Relaxed structures from a DFT study of a Si vacancy near the interface of pseudomorphic Ge on Si(001)

They can include metastable forms and reference structures, such as a clean host or a free molecule. Learned potentials proposed many of the starting structures, and made any amorphous part.

A periodic cell (Ge120Si119, charge -1, net moment 3 μB), relaxed in HSE06:
239
Lattice="12.174 0 0 0 12.174 0 0 0 33.8162" pbc="T T T"
Ge 7.912 0.609 0.7
Ge 11.564 1.826 0.7
Ge 3.043 3.044 0.7
Ge 6.695 4.261 0.7
Ge 10.347 5.479 0.7
Ge 1.825 6.696 0.7
Ge 5.478 7.914 0.7
Ge 9.13 9.131 0.7
Ge 0.608 10.348 0.7
Ge 4.26 11.566 0.7
Ge -0.001 0.001 2.169
Ge 3.652 1.218 2.169
Ge 7.304 2.436 2.168
Ge 10.956 3.652 2.169
Ge 2.434 4.87 2.169
Ge 6.086 6.087 2.168
Ge 9.738 7.305 2.169
Ge 1.217 8.522 2.169
Ge 4.869 9.74 2.169
Ge 8.521 10.957 2.169
Ge 1.825 0.61 3.631
Ge 5.478 1.827 3.631
Ge 9.13 3.044 3.632
Ge 0.608 4.261 3.632
Ge 4.26 5.479 3.632
Ge 7.912 6.696 3.631
Ge 11.564 7.913 3.631
Ge 3.043 9.131 3.632
Ge 6.695 10.349 3.632
Ge 10.347 11.566 3.631
Ge 6.088 0.002 5.098
Ge 9.739 1.218 5.097
Ge 1.218 2.436 5.098
Ge 4.869 3.653 5.097
Ge 8.521 4.87 5.097
Ge 12.172 6.088 5.098
Ge 3.651 7.305 5.098
Ge 7.302 8.521 5.097
Ge 10.956 9.74 5.097
Ge 2.434 10.957 5.097
Ge 7.913 0.611 6.564
Ge 11.565 1.827 6.561
Ge 3.045 3.043 6.563
Ge 6.695 4.262 6.562
Ge 10.345 5.48 6.563
Ge 1.825 6.697 6.561
Ge 5.477 7.913 6.564
Ge 9.129 9.131 6.56
Ge 0.608 10.349 6.561
Ge 4.261 11.566 6.561
Ge 0.001 0.001 8.027
Ge 3.655 1.217 8.029
Ge 7.306 2.438 8.03
Ge 10.957 3.653 8.027
Ge 2.433 4.87 8.027
Ge 6.085 6.085 8.03
Ge 9.735 7.307 8.029
Ge 1.216 8.522 8.027
Ge 4.868 9.74 8.027
Ge 8.522 10.957 8.027
Ge 1.828 0.606 9.491
Ge 5.482 1.823 9.497
Ge 9.132 3.05 9.495
Ge 0.608 4.262 9.492
Ge 4.258 5.474 9.495
Ge 7.908 6.7 9.496
Ge 11.562 7.917 9.491
Ge 3.042 9.133 9.491
Ge 6.695 10.349 9.493
Ge 10.348 11.565 9.491
Ge 9.739 1.218 10.954
Ge 1.217 2.433 10.955
Ge 4.863 3.644 10.962
Ge 8.527 4.88 10.963
Ge 0 6.09 10.955
Ge 3.651 7.305 10.954
Ge 7.296 8.526 10.966
Ge 10.961 9.743 10.961
Ge 2.43 10.954 10.96
Ge 6.095 12.171 10.966
Ge 7.928 0.6 12.432
Ge 11.565 1.822 12.417
Ge 3.037 3.026 12.431
Ge 6.695 4.262 12.415
Ge 10.354 5.499 12.432
Ge 1.825 6.702 12.417
Ge 5.463 7.924 12.431
Ge 9.13 9.135 12.422
Ge 0.608 10.349 12.434
Ge 4.261 11.563 12.422
Ge 12.166 0.006 13.897
Ge 3.623 1.189 13.905
Ge 7.297 2.432 13.877
Ge 10.955 3.653 13.873
Ge 2.435 4.87 13.873
Ge 6.093 6.092 13.877
Ge 9.767 7.336 13.906
Ge 1.224 8.518 13.897
Ge 4.841 9.746 13.908
Ge 8.55 10.951 13.908
Ge 5.465 1.816 15.335
Ge 9.128 3.035 15.332
Ge 0.608 4.262 15.331
Ge 4.262 5.488 15.332
Ge 7.925 6.707 15.335
Ge 6.695 10.349 15.337
Ge 1.818 0.521 15.401
Ge 11.573 8.004 15.402
Ge 2.994 9.205 15.402
Ge 10.398 11.493 15.403
Ge 9.726 1.194 16.782
Ge 1.203 2.417 16.779
Ge 4.86 3.652 16.792
Ge 8.53 4.871 16.792
Ge 0.012 6.106 16.779
Ge 3.664 7.329 16.782
Ge 7.366 8.546 16.804
Ge 6.024 12.152 16.803
Ge 11.292 9.851 17.018
Ge 2.099 10.847 17.016
Si 7.885 0.593 18.188
Si 11.559 1.79 18.192
Si 3.026 3.041 18.189
Si 6.695 4.261 18.189
Si 10.364 5.482 18.189
Si 1.83 6.732 18.192
Si 5.505 7.93 18.188
Si 9.244 9.167 18.173
Si 4.146 11.529 18.172
Si 1.188 8.615 19.447
Si 0.026 12.08 19.446
Si 3.639 1.205 19.534
Si 7.298 2.428 19.536
Si 10.959 3.639 19.529
Si 2.43 4.883 19.529
Si 6.091 6.094 19.536
Si 9.75 7.317 19.534
Si 4.859 9.749 19.535
Si 8.53 10.947 19.536
Si 1.794 0.587 20.855
Si 5.467 1.823 20.888
Si 9.132 3.037 20.887
Si 0.608 4.261 20.886
Si 4.257 5.485 20.887
Si 7.922 6.699 20.888
Si 11.594 7.934 20.856
Si 3.01 9.134 20.855
Si 6.694 10.348 20.885
Si 10.379 11.562 20.855
Si 6.087 -0.001 22.245
Si 9.751 1.205 22.231
Si 1.212 2.422 22.229
Si 4.865 3.654 22.243
Si 8.524 4.868 22.243
Si 0.003 6.1 22.229
Si 3.638 7.317 22.231
Si 7.302 8.523 22.245
Si 10.958 9.739 22.23
Si 2.43 10.957 22.23
Si 7.919 0.607 23.594
Si 11.566 1.825 23.596
Si 3.037 3.039 23.593
Si 6.695 4.261 23.599
Si 10.352 5.483 23.594
Si 1.824 6.697 23.596
Si 5.47 7.915 23.594
Si 9.134 9.132 23.595
Si 0.607 10.348 23.593
Si 4.255 11.564 23.594
Si 3.651 1.216 24.955
Si 7.306 2.433 24.955
Si 10.957 3.654 24.953
Si 2.432 4.868 24.953
Si 6.083 6.089 24.955
Si 9.738 7.306 24.955
Si 1.215 8.523 24.955
Si 4.867 9.74 24.956
Si 8.522 10.956 24.956
Si 0 12.173 24.955
Si 1.825 0.608 26.315
Si 5.478 1.825 26.313
Si 9.131 3.045 26.314
Si 0.608 4.261 26.314
Si 4.258 5.477 26.313
Si 7.911 6.697 26.313
Si 11.564 7.914 26.315
Si 3.041 9.13 26.315
Si 6.695 10.348 26.313
Si 10.348 11.566 26.315
Si 6.086 0 27.674
Si 9.739 1.218 27.674
Si 1.217 2.435 27.674
Si 4.869 3.652 27.673
Si 8.521 4.87 27.673
Si 12.173 6.087 27.674
Si 3.651 7.304 27.674
Si 7.303 8.522 27.674
Si 10.955 9.74 27.675
Si 2.434 10.956 27.675
Si 7.912 0.609 29.033
Si 11.565 1.827 29.034
Si 3.043 3.043 29.033
Si 6.695 4.261 29.032
Si 10.347 5.479 29.033
Si 1.825 6.696 29.034
Si 5.477 7.913 29.033
Si 9.129 9.131 29.033
Si 0.608 10.348 29.034
Si 4.26 11.565 29.033
Si -0.001 0 30.393
Si 3.652 1.217 30.393
Si 7.303 2.435 30.393
Si 10.956 3.653 30.393
Si 2.434 4.87 30.393
Si 6.086 6.087 30.393
Si 9.738 7.305 30.393
Si 1.217 8.522 30.393
Si 4.869 9.739 30.393
Si 8.521 10.957 30.393
Si 1.825 0.609 31.753
Si 5.477 1.826 31.753
Si 9.129 3.044 31.753
Si 0.608 4.261 31.753
Si 4.26 5.479 31.753
Si 7.912 6.696 31.753
Si 11.564 7.913 31.753
Si 3.043 9.131 31.753
Si 6.695 10.348 31.753
Si 10.347 11.566 31.753
Si 6.086 0 33.109
Si 9.738 1.218 33.109
Si 1.217 2.435 33.109
Si 4.869 3.653 33.109
Si 8.521 4.87 33.109
Si -0.001 6.087 33.109
Si 3.652 7.305 33.109
Si 7.304 8.522 33.108
Si 10.956 9.74 33.109
Si 2.434 10.957 33.109

A periodic cell (Ge120Si119, charge -2), relaxed in HSE06:
239
Lattice="12.174 0 0 0 12.174 0 0 0 33.8162" pbc="T T T"
Ge 7.905 0.605 0.696
Ge 11.558 1.822 0.696
Ge 3.035 3.041 0.696
Ge 6.688 4.258 0.697
Ge 10.339 5.477 0.696
Ge 1.818 6.694 0.697
Ge 5.47 7.91 0.697
Ge 9.122 9.127 0.697
Ge 0.601 10.345 0.696
Ge 4.253 11.561 0.697
Ge 3.643 1.214 2.164
Ge 7.296 2.431 2.165
Ge 10.947 3.649 2.163
Ge 2.425 4.867 2.165
Ge 6.077 6.084 2.165
Ge 9.73 7.301 2.167
Ge 1.209 8.519 2.166
Ge 4.859 9.735 2.168
Ge 8.511 10.952 2.166
Ge 12.164 12.17 2.166
Ge 1.817 0.604 3.627
Ge 5.469 1.821 3.627
Ge 9.123 3.038 3.627
Ge 0.598 4.257 3.627
Ge 4.251 5.475 3.628
Ge 7.903 6.692 3.629
Ge 11.557 7.91 3.629
Ge 3.034 9.125 3.632
Ge 6.685 10.343 3.631
Ge 10.337 11.559 3.628
Ge 9.728 1.211 5.093
Ge 1.205 2.43 5.091
Ge 4.859 3.647 5.091
Ge 8.514 4.864 5.092
Ge 12.165 6.083 5.093
Ge 3.64 7.296 5.098
Ge 7.293 8.516 5.096
Ge 10.946 9.734 5.096
Ge 2.424 10.953 5.096
Ge 6.075 12.17 5.096
Ge 7.902 0.604 6.56
Ge 11.554 1.815 6.556
Ge 3.032 3.038 6.554
Ge 6.687 4.253 6.554
Ge 10.338 5.477 6.557
Ge 1.815 6.686 6.565
Ge 5.466 7.907 6.562
Ge 9.118 9.124 6.561
Ge 0.599 10.343 6.56
Ge 4.25 11.561 6.562
Ge 3.636 1.216 8.025
Ge 7.294 2.432 8.025
Ge 10.945 3.645 8.014
Ge 2.419 4.853 8.029
Ge 6.078 6.076 8.022
Ge 9.728 7.299 8.027
Ge 1.204 8.514 8.026
Ge 4.856 9.734 8.029
Ge 8.511 10.952 8.026
Ge 12.162 12.167 8.028
Ge 1.815 0.599 9.495
Ge 5.464 1.824 9.488
Ge 9.121 3.05 9.484
Ge 0.592 4.23 9.491
Ge 4.251 5.468 9.486
Ge 7.898 6.692 9.491
Ge 11.553 7.91 9.492
Ge 3.029 9.126 9.494
Ge 6.684 10.342 9.491
Ge 10.337 11.554 9.493
Ge 9.725 1.222 10.94
Ge 12.166 6.066 10.936
Ge 3.642 7.293 10.949
Ge 1.18 2.402 10.978
Ge 4.857 3.647 10.963
Ge 8.524 4.876 10.962
Ge 7.303 8.521 10.959
Ge 10.944 9.732 10.967
Ge 2.409 10.945 10.966
Ge 6.071 12.172 10.951
Ge 7.902 0.607 12.402
Ge 3.023 3.025 12.42
Ge 6.69 4.267 12.422
Ge 10.351 5.503 12.428
Ge 1.812 6.683 12.4
Ge 5.465 7.915 12.414
Ge 9.117 9.128 12.44
Ge 0.594 10.33 12.447
Ge 4.248 11.55 12.418
Ge 11.53 1.762 12.456
Ge 3.596 1.185 13.886
Ge 7.289 2.427 13.874
Ge 10.946 3.645 13.863
Ge 2.427 4.866 13.871
Ge 6.118 6.111 13.887
Ge 9.874 7.36 13.922
Ge 1.118 8.449 13.888
Ge 4.856 9.731 13.895
Ge 8.589 11.008 13.885
Ge 12.003 12.07 13.962
Ge 1.724 0.568 15.321
Ge 5.445 1.803 15.325
Ge 9.132 3.009 15.338
Ge 0.585 4.298 15.338
Ge 4.269 5.494 15.323
Ge 7.99 6.736 15.314
Ge 2.979 9.114 15.301
Ge 6.73 10.35 15.303
Ge 11.483 8.326 15.548
Ge 10.352 11.123 15.596
Ge 9.722 1.094 16.714
Ge 0 6.222 16.706
Ge 1.166 2.427 16.779
Ge 4.861 3.651 16.78
Ge 8.555 4.883 16.776
Ge 3.718 7.346 16.788
Ge 7.57 8.622 16.796
Ge 2.181 10.862 16.787
Ge 6.01 12.129 16.788
Si 5.62 7.968 18.145
Si 9.591 9.367 18.081
Ge 0.115 10.133 18.132
Si 7.879 0.609 18.171
Si 11.495 1.804 18.173
Si 3.017 3.028 18.169
Si 6.708 4.274 18.167
Si 10.398 5.528 18.166
Si 1.848 6.696 18.169
Si 4.115 11.507 18.154
Si 3.616 1.192 19.513
Si 7.289 2.439 19.519
Si 10.948 3.667 19.509
Si 2.438 4.866 19.517
Si 6.116 6.114 19.51
Si 9.799 7.404 19.467
Si 1.198 8.49 19.546
Si 4.87 9.736 19.511
Si 8.561 10.967 19.508
Si 12.106 12.142 19.517
Si 7.958 6.744 20.834
Si 1.785 0.583 20.859
Si 5.457 1.819 20.864
Si 9.123 3.058 20.875
Si 0.604 4.256 20.877
Si 4.273 5.489 20.862
Si 11.579 7.878 20.923
Si 3.04 9.123 20.867
Si 6.712 10.353 20.85
Si 10.319 11.608 20.927
Si 6.092 0.001 22.221
Si 1.205 2.422 22.226
Si 4.864 3.655 22.222
Si 8.527 4.9 22.212
Si 3.647 7.302 22.232
Si 7.304 8.531 22.222
Si 10.954 9.743 22.235
Si 2.431 10.951 22.227
Si 9.722 1.251 22.27
Si 12.171 6.06 22.27
Si 7.897 0.621 23.606
Si 11.562 1.837 23.608
Si 3.035 3.043 23.581
Si 6.697 4.273 23.573
Si 10.338 5.468 23.61
Si 1.828 6.689 23.603
Si 5.478 7.914 23.584
Si 9.127 9.135 23.592
Si 0.606 10.347 23.594
Si 4.261 11.566 23.58
Si 3.65 1.219 24.943
Si 6.083 6.088 24.946
Si 4.866 9.74 24.944
Si 12.171 0 24.953
Si 7.293 2.451 24.953
Si 10.949 3.652 24.972
Si 2.433 4.863 24.956
Si 9.732 7.307 24.953
Si 1.214 8.521 24.954
Si 8.515 10.96 24.952
Si 1.825 0.611 26.308
Si 5.469 1.834 26.31
Si 9.12 3.041 26.32
Si 0.606 4.264 26.319
Si 4.26 5.476 26.311
Si 7.907 6.695 26.311
Si 11.56 7.913 26.312
Si 3.041 9.132 26.308
Si 6.689 10.349 26.309
Si 10.343 11.566 26.311
Si 6.08 0.003 27.666
Si 9.731 1.214 27.675
Si 1.213 2.434 27.672
Si 4.862 3.654 27.675
Si 8.515 4.87 27.674
Si 12.169 6.09 27.675
Si 3.648 7.304 27.668
Si 7.296 8.521 27.669
Si 10.95 9.739 27.671
Si 2.431 10.958 27.668
Si 7.905 0.606 29.031
Si 11.559 1.825 29.03
Si 3.036 3.044 29.033
Si 6.689 4.26 29.033
Si 10.342 5.478 29.032
Si 1.822 6.698 29.031
Si 5.472 7.912 29.03
Si 9.123 9.129 29.029
Si 0.604 10.349 29.028
Si 4.256 11.567 29.028
Si 3.646 1.216 30.39
Si 7.298 2.432 30.391
Si 10.95 3.651 30.39
Si 2.427 4.87 30.391
Si 6.079 6.086 30.391
Si 9.732 7.304 30.39
Si 1.211 8.523 30.389
Si 4.863 9.739 30.388
Si 8.514 10.953 30.39
Si 12.167 12.172 30.389
Si 1.819 0.607 31.75
Si 11.558 7.913 31.749
Si 3.037 9.13 31.75
Si 10.341 11.563 31.749
Si 5.471 1.824 31.751
Si 9.124 3.041 31.75
Si 0.601 4.26 31.751
Si 4.253 5.477 31.751
Si 7.905 6.694 31.75
Si 6.688 10.345 31.75
Si 9.732 1.214 33.105
Si 1.21 2.433 33.105
Si 4.862 3.65 33.105
Si 8.514 4.867 33.105
Si 12.165 6.086 33.105
Si 3.644 7.303 33.105
Si 7.296 8.519 33.106
Si 10.948 9.737 33.105
Si 2.427 10.955 33.105
Si 6.079 12.171 33.106

A periodic cell (Ge120Si119, charge -2, net moment 2 μB), relaxed in HSE06:
239
Lattice="12.174 0 0 0 12.174 0 0 0 33.8162" pbc="T T T"
Ge 7.914 0.609 0.7
Ge 11.566 1.826 0.7
Ge 3.044 3.044 0.7
Ge 6.696 4.262 0.7
Ge 10.348 5.479 0.7
Ge 1.826 6.697 0.7
Ge 5.478 7.914 0.7
Ge 9.131 9.131 0.699
Ge 0.609 10.349 0.7
Ge 4.26 11.566 0.699
Ge -0.001 0 2.169
Ge 3.651 1.218 2.169
Ge 7.305 2.435 2.168
Ge 10.957 3.653 2.168
Ge 2.434 4.871 2.168
Ge 6.087 6.088 2.168
Ge 9.74 7.306 2.168
Ge 1.218 8.523 2.169
Ge 4.869 9.74 2.168
Ge 8.522 10.957 2.168
Ge 1.825 0.609 3.632
Ge 5.478 1.826 3.63
Ge 9.131 3.043 3.63
Ge 0.609 4.262 3.631
Ge 4.26 5.48 3.631
Ge 7.913 6.697 3.63
Ge 11.566 7.914 3.632
Ge 3.044 9.133 3.632
Ge 6.696 10.349 3.631
Ge 10.348 11.565 3.632
Ge 6.087 0.001 5.097
Ge 9.738 1.217 5.097
Ge 1.216 2.436 5.097
Ge 4.868 3.653 5.094
Ge 8.523 4.87 5.094
Ge 0.001 6.088 5.097
Ge 3.653 7.306 5.097
Ge 7.305 8.523 5.096
Ge 10.957 9.739 5.098
Ge 2.434 10.958 5.098
Ge 7.912 0.609 6.562
Ge 11.564 1.825 6.561
Ge 3.043 3.044 6.56
Ge 6.696 4.261 6.556
Ge 10.348 5.479 6.56
Ge 1.827 6.698 6.561
Ge 5.479 7.915 6.562
Ge 9.13 9.13 6.562
Ge 0.609 10.349 6.564
Ge 4.261 11.567 6.562
Ge 0 0.002 8.03
Ge 3.653 1.219 8.029
Ge 7.302 2.438 8.024
Ge 10.954 3.652 8.025
Ge 2.437 4.871 8.025
Ge 6.089 6.085 8.024
Ge 9.738 7.304 8.029
Ge 1.217 8.522 8.03
Ge 4.868 9.74 8.027
Ge 8.523 10.957 8.027
Ge 1.829 0.607 9.494
Ge 5.479 1.829 9.494
Ge 9.125 3.049 9.49
Ge 0.608 4.262 9.484
Ge 4.266 5.475 9.489
Ge 7.912 6.694 9.493
Ge 11.562 7.916 9.495
Ge 3.044 9.131 9.494
Ge 6.696 10.349 9.49
Ge 10.347 11.566 9.494
Ge 6.094 0.002 10.957
Ge 9.738 1.225 10.954
Ge 1.219 2.44 10.952
Ge 4.869 3.652 10.964
Ge 8.522 4.872 10.965
Ge 12.172 6.083 10.952
Ge 3.654 7.298 10.954
Ge 7.298 8.521 10.957
Ge 10.96 9.744 10.963
Ge 2.431 10.954 10.963
Ge 7.921 0.606 12.426
Ge 11.566 1.834 12.412
Ge 3.041 3.035 12.427
Ge 6.695 4.262 12.433
Ge 10.35 5.489 12.428
Ge 1.825 6.69 12.412
Ge 5.47 7.918 12.426
Ge 9.123 9.134 12.419
Ge 0.609 10.349 12.436
Ge 4.268 11.563 12.419
Ge 12.165 0.019 13.884
Ge 3.629 1.198 13.891
Ge 7.304 2.428 13.895
Ge 10.961 3.658 13.886
Ge 2.43 4.866 13.887
Ge 6.087 6.096 13.895
Ge 9.763 7.327 13.892
Ge 1.228 8.505 13.884
Ge 4.852 9.74 13.897
Ge 8.541 10.958 13.898
Ge 5.461 1.813 15.343
Ge 7.93 6.711 15.343
Ge 6.696 10.349 15.341
Ge 1.831 0.525 15.374
Ge 9.143 3.021 15.353
Ge 0.609 4.261 15.364
Ge 4.248 5.502 15.353
Ge 11.563 7.999 15.375
Ge 3.001 9.216 15.374
Ge 10.393 11.482 15.375
Ge 9.747 1.167 16.797
Ge 1.194 2.39 16.794
Ge 4.852 3.654 16.799
Ge 8.539 4.87 16.799
Ge 0.023 6.133 16.795
Ge 3.644 7.356 16.797
Ge 7.396 8.558 16.819
Ge 5.995 12.139 16.819
Ge 11.379 9.874 16.963
Ge 2.011 10.822 16.961
Si 7.883 0.577 18.186
Si 11.598 1.671 18.24
Si 3.01 3.061 18.198
Si 6.696 4.262 18.191
Si 10.381 5.463 18.198
Si 1.793 6.852 18.24
Si 5.508 7.946 18.186
Si 9.31 9.18 18.16
Si 4.08 11.518 18.158
Si 3.612 1.205 19.536
Si 7.3 2.421 19.533
Si 10.982 3.587 19.516
Si 2.41 4.937 19.516
Si 6.092 6.103 19.533
Si 9.779 7.318 19.537
Si 1.122 8.817 19.461
Si 4.835 9.757 19.54
Si 8.555 10.94 19.541
Si 0.093 11.881 19.462
Si 1.775 0.581 20.875
Si 5.46 1.815 20.877
Si 9.14 3.031 20.882
Si 0.609 4.262 20.885
Si 4.251 5.492 20.882
Si 7.932 6.708 20.877
Si 11.616 7.942 20.875
Si 2.991 9.13 20.872
Si 6.695 10.349 20.87
Si 10.399 11.567 20.873
Si 9.751 1.204 22.237
Si 1.218 2.425 22.233
Si 4.862 3.654 22.231
Si 8.529 4.87 22.231
Si -0.001 6.098 22.233
Si 3.64 7.32 22.237
Si 7.299 8.525 22.24
Si 10.945 9.735 22.248
Si 2.446 10.962 22.248
Si 6.092 12.172 22.24
Si 7.919 0.611 23.596
Si 11.567 1.831 23.598
Si 3.04 3.042 23.596
Si 6.696 4.261 23.586
Si 10.352 5.481 23.596
Si 1.825 6.692 23.599
Si 5.472 7.912 23.596
Si 9.125 9.131 23.605
Si 0.609 10.349 23.595
Si 4.266 11.566 23.605
Si 0.002 0.001 24.955
Si 3.657 1.221 24.958
Si 7.304 2.437 24.953
Si 10.956 3.654 24.958
Si 2.436 4.869 24.957
Si 6.088 6.086 24.953
Si 9.734 7.303 24.958
Si 1.216 8.523 24.955
Si 4.873 9.739 24.96
Si 8.518 10.958 24.96
Si 1.827 0.611 26.314
Si 5.48 1.831 26.318
Si 9.129 3.045 26.315
Si 0.609 4.262 26.316
Si 4.262 5.478 26.315
Si 7.912 6.692 26.317
Si 11.564 7.913 26.314
Si 3.043 9.13 26.314
Si 6.696 10.349 26.321
Si 10.349 11.567 26.314
Si 6.087 0.003 27.677
Si 9.737 1.218 27.674
Si 1.218 2.435 27.675
Si 4.87 3.655 27.678
Si 8.522 4.868 27.678
Si 0 6.088 27.674
Si 3.654 7.305 27.674
Si 7.305 8.521 27.676
Si 10.956 9.74 27.673
Si 2.436 10.958 27.673
Si 7.913 0.609 29.035
Si 11.565 1.827 29.033
Si 3.043 3.045 29.035
Si 6.696 4.261 29.037
Si 10.349 5.478 29.034
Si 1.827 6.696 29.033
Si 5.479 7.914 29.035
Si 9.132 9.13 29.034
Si 0.609 10.349 29.032
Si 4.26 11.567 29.034
Si 0 0 30.392
Si 3.652 1.219 30.394
Si 7.305 2.435 30.395
Si 10.957 3.652 30.394
Si 2.435 4.871 30.394
Si 6.088 6.088 30.395
Si 9.74 7.304 30.394
Si 1.218 8.523 30.392
Si 4.87 9.741 30.393
Si 8.522 10.956 30.394
Si 1.825 0.61 31.753
Si 5.478 1.826 31.754
Si 9.131 3.044 31.754
Si 0.609 4.262 31.754
Si 4.261 5.479 31.754
Si 7.914 6.697 31.754
Si 11.567 7.914 31.753
Si 3.044 9.132 31.753
Si 6.696 10.349 31.754
Si 10.348 11.566 31.753
Si 6.087 0.001 33.109
Si 9.74 1.218 33.108
Si 1.218 2.435 33.109
Si 4.87 3.653 33.109
Si 8.522 4.87 33.109
Si 0 6.088 33.109
Si 3.652 7.306 33.109
Si 7.305 8.523 33.109
Si 10.957 9.74 33.108
Si 2.435 10.957 33.108
